NbN [Fm-3m, cubic] ([111] tensile test under a steady hydrostatic tensile preload of 2 GPa, otherwise free to deform, stress and strain zeroed after preloading) was studied in DFT (r2SCAN) (remark: in r2SCAN the structure is unstable, or nearly so, even before it's strained), where its bond distance r_Nb–N (bond with the largest elongation, ε_tensile = 57.5%) equals 2.595 Å and its bond distance r_Nb–N (bond with the largest elongation, ε_tensile = 60%) equals 2.619 Å.